Calculated properties

## MoTcRuZn (P4/nmm)
r2SCAN meta-GGA results
atomic volume: 14.2 Å^3/atom

## Ni5Ga3Sn2 (Cmcm)
r2SCAN meta-GGA results
atomic volume: 14.1 Å^3/atom

## ZrNbAl (I4/mmm)
r2SCAN meta-GGA results
atomic volume: 19.4 Å^3/atom

## K3V(O2)4 (I-42m)
r2SCAN meta-GGA results
atomic volume: 14.2 Å^3/atom

## CuAu3S2 (C2/c)
r2SCAN meta-GGA results
atomic volume: 22.3 Å^3/atom

## Nb2WBC (Cmcm)
r2SCAN meta-GGA results
atomic volume: 12.5 Å^3/atom

## Ca4Fe3CrO8 (P-42m)
r2SCAN meta-GGA results
atomic volume: 12.2 Å^3/atom

## BaCrFeAs2 (I-4m2)
GGA-PBE results
atomic volume: 21.5 Å^3/atom

## BaNb4O6 (P4/mmm)
r2SCAN meta-GGA results
atomic volume: 13.1 Å^3/atom

## Ca2HgTeO6 (P21/c)
r2SCAN meta-GGA results
atomic volume: 13.2 Å^3/atom

## K2FeF4 (I4/mmm)
r2SCAN+U results
atomic volume: 16.0 Å^3/atom

## AlNb3O6 (P63/mcm)
r2SCAN meta-GGA results
atomic volume: 10.9 Å^3/atom